Q: What does GGA-PBEsol give for Zn<sub>3</sub>Si<sub>2</sub>GeP<sub>6</sub> (P31m, trigonal)?
A: The volume is 19.2 Å³/atom.

Q: What does PBE+D3(BJ) give for the (100) facet of GaAl<sub>2</sub>As<sub>3</sub> (gallium aluminum arsenide) (Imm2, orthorhombic) (film thickness 6.1 Å)?
A: The calculated smallest direct gap is 0.725 eV.

Task: estimate the GGA-PBE result for the (110) facet of aluminum arsenide (film thickness 16.2 Å).
Answer: surface energy 0.71 J/m2

Task: estimate the GGA-PBEsol result for Cd<sub>Pt</sub> in PtAsCu<sub>6</sub> (Fm-3m, cubic) (1/4 substitution).
Answer: density of states within about 0.4 eV of the Fermi level 0.369 states/eV per atom

Task: estimate the PBE+D3(BJ) result for InSbTe<sub>3</sub> (R3m, rhombohedral) (remark: doubtful).
Answer: density of states within about 0.2 eV of the Fermi level 0.178 states/eV per atom

Q: What does r²SCAN give for Hf<sub>Zr</sub> in ZrTa<sub>4</sub>C<sub>5</sub> (zirconium tantalum carbide) (R-3m, rhombohedral) (1/4 substitution) (remark: doubtful: two programs disagree under PBEsol)?
A: The substitution energy is -0.22 eV.

Task: estimate the PET-MAD-S 1.6+D3(BJ) (machine-learned potential) result for the (100) facet of β-AlGaO<sub>3</sub> (film thickness 20.9 Å).
Answer: surface energy 1.21 J/m2

Q: What does RPBE give for Sb<sub>W</sub> in a sheet of tungsten ditelluride (1/12 substitution) (remark: doubtful)?
A: The net spin moment of the cell is 1 μB.

Q: What does r²SCAN give for the (11-20) facet of GeSiCSn (P3m1, trigonal) (film thickness 5.6 Å)?
A: The calculated band gap is 0.00 eV.

Task: estimate the GGA-PBEsol result for Cr<sub>3</sub>MnGaAl intermetallic (P4mm, tetragonal).
Answer: density of states within about 0.2 eV of the Fermi level 0.692 states/eV per atom, shear modulus (Hill average) 120.1 GPa, Young's modulus (Hill average) 303.1 GPa, elastic constant C11 375.3 GPa, elastic constant C12 132.7 GPa and elastic constant C13 148.2 GPa

Q: What does GGA-PBE give for the (11-20) facet of silver indium telluride (R3m, rhombohedral) (film thickness 9.3 Å)?
A: The electron affinity is 4.44 eV.

Q: What does r²SCAN+rVV10 give for a sheet of MoTe2 (P21/m) (1 layer) (remark: doubtful: it includes the strain energy of another functional's geometry)?
A: The formation energy is -0.21 eV/atom.

Q: What does r²SCAN give for C11b tungsten disilicide (+1% biaxial strain in the (001) plane)?
A: The density of states within about 0.4 eV of the Fermi level is 0.103 states/eV per atom.

Task: estimate the HSE result for the (001) facet of anatase hafnium oxide (I4<sub>1</sub>/amd, tetragonal) (film thickness 10.6 Å).
Answer: calculated smallest direct gap 5.233 eV
As measured, bulk HfO2 (phase not stated) has a smallest direct gap of 5.9 eV.

Q: What does GGA-PBEsol give for PaPt<sub>3</sub> intermetallic (P6<sub>3</sub>/mmc, hexagonal)?
A: The volume is 17.6 Å³/atom.

Q: What does GGA-PBEsol give for Ag<sub>Pd</sub> in Sr<sub>2</sub>Pd<sub>2</sub>In intermetallic (C2/c, monoclinic) (doped with 25% silver)?
A: The density of states within about 0.4 eV of the Fermi level is 0.530 states/eV per atom.

Task: estimate the PBE+D3 result for CdSeO4 (Cmcm) (remark: doubtful: it includes the strain energy of another functional's geometry).
Answer: formation energy -0.91 eV/atom
In experiments on CdSeO4 (phase not stated), the formation enthalpy is -151.3 kcal/mol, or -1.094 eV/atom (298 K).

Task: estimate the WC result for a (110) film of ScNbGa<sub>2</sub> intermetallic (thickness ≈ 8 Å).
Answer: density of states within about 0.2 eV of the Fermi level 0.756 states/eV per atom

Task: estimate the DFT-LDA result for a sheet of FeNiI<sub>2</sub>Br<sub>2</sub>.
Answer: net magnetic moment 0.96 μB/atom

Q: What does MS2 give for C<sub>i</sub><sup>0</sup> in VTaNbC<sub>3</sub> (vanadium tantalum niobium carbide) (P3m1, trigonal) (24-atom host supercell)?
A: The density of states within about 0.4 eV of the Fermi level is 0.390 states/eV per atom.

Task: estimate the DFT-LDA result for the (11-20) facet of GeSnSSe (R3m, rhombohedral) (film thickness 6.0 Å).
Answer: electron affinity 4.29 eV

Q: What does RPBE give for the (100) facet of HfTiN (hafnium titanium nitride) (Cmmm, orthorhombic) (film thickness 10.4 Å)?
A: The density of states within about 0.2 eV of the Fermi level is 0.639 states/eV per atom.

Q: What does DFT-LDA give for CoCrS2Br2 (Pmm2)?
A: The net magnetic moment is 0.49 μB/atom.

Task: estimate the DFT-LDA result for P substituting for Se in 1T-TiSe2 (P-3m1) (25% P).
Answer: density of states within about 0.4 eV of the Fermi level 0.448 states/eV per atom